Calculated properties

compound; case; method; remark; result
O(2×2)/Ru(0001) surface with hcp-site O at 1/4 ML coverage; "Cl atom (bonded to Al, and to Ru of the surface; one of 2 alike) of intact adsorbed AlMeCl2, coverage 0.99 per nm²"; r2SCAN+rVV10; -; "Cl–Al bond length 2.27 Å; Cl–Ru(surf) bond length 2.65 Å; vertical distance above the highest heavy atom of the adsorbate-free surface 1.4 Å"
AlN(10-10), with one OH on each top Al and one H on each top N; "Cl atom (bonded to Al; accepting an H bond from O) of intact adsorbed AlMe2Cl, coverage 1.08 per nm²"; r2SCAN+rVV10; the surface is metastable, as it has a lower form; "Cl–Al bond length 2.22 Å; H···A hydrogen-bond length (accepted from O) 2.30 Å; vertical distance above the highest heavy atom of the adsorbate-free surface 1.4 Å"
clean anatase TiO2(101); Cl atom (bonded to Al, and to Ti of the surface) of intact adsorbed AlMe2Cl, coverage 0.86 per nm²; r2SCAN+rVV10; -; "Cl–Al bond length 2.28 Å; Cl–Ti(surf) bond length 2.57 Å; vertical distance above the highest heavy atom of the adsorbate-free surface 1.6 Å"
SiO2(101) (α-cristobalite, 4.9 OCH3 nm⁻²); "Cl atom (in CH3AlCl; bonded to Al) of reacted AlMe2Cl (split into CH3AlCl (on O) and C2H6 (with CH3 from the slab, with no bond to the surface)), coverage 0.61 per nm²"; r2SCAN+rVV10; other products may be lower; "Cl–Al bond length 2.15 Å; vertical distance above the highest heavy atom of the adsorbate-free surface 0.9 Å"